Formula	Space group	Case	Theory	Remark	Result	lab value
VLi₆Br₈	I4/mmm, #139	Te_Br (6-fold site), 1/16 substitution	LDA	-	a-axis length 7.575 Å; c-axis lattice parameter 10.77 Å; ⟨d⟩ from the doped site to its 6 NNs 2.679 Å; ΔV/V (per-atom volumes) 3.170 %	-
TaNb3Ru4	-	(010) film, about 12 Å thick (on the ordered crystal's own axes)	rev-vdW-DF2	-	DOS within ~0.2 eV of EF 0.943 states/eV per atom	-
GaNbC2	P63mc	neutral C vacancy (next to 3 Ga and 1 Nb), 32-atom cell, from the pure elements	PBEsol	-	formation enthalpy 0.43 eV	-
WSSe	P-3m1	P substituting for S, 1 in 8	optB88-vdW	doubtful: it includes the strain energy of another functional's geometry	substitutional energy 1.76 eV	-
Pd₅CuP₂As₂	Fmm2, #42	-	PET-OMAD-S (machine-learned potential)	-	compression modulus 123 GPa	-
ScZnAlO4	R3m	(11-20) surface, 6.4 Å film	r2SCAN	-	E_vac − E_CBM 2.57 eV	-
Al₅ScN₆	R3, #146	V_N⁰ (site 2 of 4), 24-atom supercell, referenced to the pure elements	SevenNet-0+D3(BJ) (machine-learned potential)	-	formation enthalpy 5.57 eV	-
Ni₂FeBr₆	C2/m, #12	sheet, 1-layer slab	PBEsol	-	net magnetic moment μ 0.89 μB/atom	-
C40 NbSi2	P6422	(0001) surface, 11.0 Å film	vdW-DF-C09	-	WF 4.01 eV	NbSi2 (P6222): work function = 4.19 eV (298 K)
Li₈SiGeO₈	Amm2, #38	-	MACE-MPA-0 (machine-learned potential)	-	isotropic aggregate VS 4.414 km/s; elastic Debye temperature θD 682.0 K	-
PtPdGe₂	Pmn2₁, #31	-	SevenNet-0 (machine-learned potential)	-	volume per atom 16.7 Å^3/atom	-
YBiSbO4Br	I4/mmm	-	HSE06	-	theoretical energy band gap 1.86 eV	-